Formula  Symmetry  Case  Theory  Remark  Electron effective mass m* [m_e]
CsLiTeBr₅Cl  No. 1  -  PBEsol  -  1.58
Lu2Cu2SrPbSe6  Amm2  -  PBEsol  -  0.58
Bi₂Sb₄SeTe₈  No. 8  -  r²SCAN+D3(BJ)  doubtful  0.15
CsTiO₆I  No. 149  -  r²SCAN+D3(BJ)  -  0.87
Rb₃KThSe₄  No. 1  -  PBEsol  -  0.42
ordered Mg₂Si₀.₅Ge₀.₅O₄  No. 156  -  r2SCAN  -  0.43
InGaAl4Se6  Cm  -  HSE06+D3  -  0.33
CdInGaGeN₄  No. 82  -  LDA  -  0.09
zirconium(IV) sulfide  No. 166  2D sheet, 4 monolayers  HSE06+D3  -  0.48
CaCdI₄  No. 12  2D sheet, 2 monolayers  r²SCAN+D3(BJ)  -  0.46
silver niobium oxide  No. 14  -  r2SCAN  -  0.59
Na₉Ta₂VTe₁₂  No. 156  -  r2SCAN  -  0.89
Hf₂Ti₂SnS₁₀  No. 12  2D sheet, 2 monolayers  rVV10  -  0.50
ordered Cs₀.₇₅Rb₀.₂₅PbBr₃  No. 229  -  HSE06  -  0.22
SrAg2GeS4  Pmn21  -  r2SCAN  -  0.23
Sr₂HfS₄  No. 55  -  PBEsol  -  0.52
ordered HfS₀.₂Se₁.₆Te₀.₂  No. 8  -  r²SCAN+rVV10  doubtful  0.50
CsCdBr₂Cl  No. 123  -  LAK  -  0.24
GaAlSb2  Cm  -  PBEsol  -  0.03
Sr3CaO4  Pm-3m  -  HSE06  -  0.52
Na4Ag2SbBi  Amm2  -  BEEF-vdW  -  0.18
ordered Mg₀.₂Zn₀.₈Se₀.₂Te₀.₈  No. 8  -  PBEsol  -  0.11
InGa₂TeSe₂  No. 8  2D sheet, 2 monolayers  r²SCAN+D3(BJ)  -  0.17
YTlGeBr₆  No. 149  -  r2SCAN  -  1.01
LiScI4  C2/m  sheet, 1 layer  HSE06+D3  doubtful  0.74
Li₂LaSbO₄  No. 74  -  PBEsol  -  0.28
Bi2PoSe2  R3m  sheet, 1 layer  optB86b-vdW  -  0.07
ordered Mg₀.₆Cd₀.₂Hg₀.₂Se₀.₂Te₀.₈  No. 1  -  GLLB-SC  -  0.19
NaAgCdSe₂  No. 156  -  r2SCAN  doubtful: the gap is so narrow that the bands may be inverted  0.10
ordered GaTe₀.₅Se₀.₅  No. 186  2D sheet, 2 monolayers  rev-vdW-DF2  -  0.13
Al2Ga2Se4TeS  P1  -  r2SCAN  doubtful  0.44
ScGeTaO₆  No. 102  -  GAM  -  1.18